Calculated properties

Q: What does r²SCAN with HSE06 band edges give for Si at the vanadium position (Si_{V}) in Al1 O9 V3 (C2/c) (Wyckoff position 4e (0, 0.49, 0.25), at the chemical potential limit most favorable to the defect) (remark: further charges may be stable)?
A: The defect formation enthalpy with the Fermi energy at midgap is 1.77 eV.

Task: estimate the r²SCAN with HSE06 band edges result for W at the Sb position (WSb) in Ga1 Mg2 N4 Sb1 (Pmn21) (Δμ from equilibrium with the host's decomposition products) (remark: further charges may be stable).
Answer: defect formation enthalpy with the Fermi energy at midgap 0.45 eV

Q: What does r²SCAN with HSE06 band edges give for interstitial Ca in Ca4Ta2O9 (P21/c) (in the growth that favours it most) (remark: further charges may be stable)?
A: The defect formation enthalpy with the Fermi energy at midgap is 1.40 eV.

Task: estimate the r²SCAN with HSE06 band edges result for Nb at the Sn position (NbSn) in cassiterite (SnO2) (Δμ at the growth limit of lowest defect ΔHf) (remark: further charges may be stable).
Answer: defect formation enthalpy with the Fermi energy at midgap -1.21 eV

Task: estimate the r²SCAN with HSE06 band edges result for Sb at the Sn position (SbSn) in O6 Se2 Sn1 (P21/c) (Δμ at the growth limit of lowest defect ΔHf).
Answer: defect formation enthalpy with the Fermi energy at midgap 0.07 eV

Task: estimate the r²SCAN with HSE06 band edges result for Ni at the Al position (NiAl) in Al4 B6 O15 (R3) (3a site, fractional coordinates 0, 0, 0, growth limit where the defect forms most readily).
Answer: defect formation enthalpy with the Fermi energy at midgap -0.43 eV

Task: estimate the r²SCAN+rVV10 with HSE06 band edges result for Nb at the Te position (NbTe) in β-Tl2TeO3 (Δμ at the growth limit of lowest defect ΔHf).
Answer: defect formation enthalpy with the Fermi energy at midgap 1.53 eV

Q: What does r²SCAN with HSE06 band edges give for O at the N position (ON) in Hf3 N4 (C2/m) (4i site at (0.15, 0, 0.34), under the growth conditions most favorable for the defect) (remark: further charges may be stable)?
A: The defect formation enthalpy with the Fermi energy at midgap is -0.79 eV.

Task: estimate the r²SCAN with HSE06 band edges result for a N-on-F antisite defect (NF) in Ca1 F1 N1 Sr1 (R3m) (Δμ at the growth limit of lowest defect ΔHf) (remark: further charges may be stable).
Answer: defect formation enthalpy with the Fermi energy at midgap 0.90 eV

Q: What does r²SCAN+rVV10 with HSE06 band edges give for Mn on Cu's site in AgCuCdSiTe4 (I-4) (in the growth that favours it most) (remark: further charges may be stable)?
A: The defect formation enthalpy with the Fermi energy at midgap is 0.70 eV.

Task: estimate the r²SCAN with HSE06 band edges result for Ho on Y's site in orthorhombic Y2TiO5 (Pnma) (site 4c at 0.12 0.25 0.22, in the growth that favours it most).
Answer: defect formation enthalpy with the Fermi energy at midgap 0.00 eV

Q: What does r²SCAN+rVV10 with HSE06 band edges give for Mn at the Cu position (MnCu) in Ag1 Al2 Cu1 Te4 (I-4) (Δμ at the growth limit of lowest defect ΔHf)?
A: The defect formation enthalpy with the Fermi energy at midgap is 0.67 eV.

Task: estimate the r²SCAN with HSE06 band edges result for Si at the Al position (SiAl) in Ag1 Al1 Ge2 O6 (C2/c) (Δμ from equilibrium with the host's decomposition products) (remark: further charges may be stable).
Answer: defect formation enthalpy with the Fermi energy at midgap 0.83 eV

Task: estimate the r²SCAN with HSE06 band edges result for Sb on Ge's site in alpha-cristobalite GeO2 (P41212) (in the growth that favours it most).
Answer: defect formation enthalpy with the Fermi energy at midgap 1.15 eV

Q: What does r²SCAN with HSE06 band edges give for a vanadium-on-Sn antisite defect in O8 Sn1 Sr1 V2 (C2/c) (Δμ at the growth limit of lowest defect ΔHf)?
A: The defect formation enthalpy with the Fermi energy at midgap is 0.26 eV.

Q: What does r²SCAN with HSE06 band edges give for Fe at the Y position (FeY) in Y3Al5O12 garnet (Δμ at the growth limit of lowest defect ΔHf)?
A: The defect formation enthalpy with the Fermi energy at midgap is 1.38 eV.